Simulation summary

AlIn2GaP3As (space group Cm)
functional: PBE+rVV10L
remark: doubtful: it includes the strain energy of another functional's geometry
mixing energy relative to In$_{3}$GaP$_{3}$As and Al$_{3}$GaP$_{3}$As in the Cm structure: -0.569 meV per atom